First-principles data

RhGe2Te2Se2 (C2/m) | r2SCAN+rVV10 | formation energy: -0.28 eV per atom
Co2MgY6 (Immm) | DFT-r2SCAN | formation energy: -0.05 eV per atom
CrW3V2 (Cmmm) | DFT-r2SCAN | formation energy: -0.02 eV per atom
C8H6N4 (P-1) | r2SCAN+rVV10 | formation energy: 0.13 eV per atom
Pd8As2S (C2/m) | DFT-r2SCAN | formation energy: -0.29 eV per atom
BaCrCl4 (C2/m) | r2SCAN+U+rVV10 | formation energy: -2.09 eV per atom
Nb4C2SbP (P-6m2) | DFT-r2SCAN | formation energy: -0.69 eV per atom
Co15Fe2La2 (R-3m) | DFT-r2SCAN | formation energy: -0.01 eV per atom
GeTaF7 (P2_1/m) | r2SCAN+rVV10 | formation energy: -3.06 eV per atom
NiMgF5 (P2_1/c) | r2SCAN+U | formation energy: -2.66 eV per atom
Li2MgPuS4 (P2/m) | DFT-r2SCAN | formation energy: -1.66 eV per atom
Np2RhBaS4 (Cmcm) | DFT-r2SCAN | formation energy: -1.91 eV per atom
PdSiF6 (R-3) | DFT-r2SCAN | formation energy: -2.66 eV per atom
Sc4GeTeSe2 (P2/m) | DFT-r2SCAN | formation energy: -1.50 eV per atom
MnFe3Nb8O24 (P1) | r2SCAN+U | formation energy: -2.75 eV per atom
Pa2FeCdO8 (I-4) | DFT-r2SCAN | formation energy: -2.76 eV per atom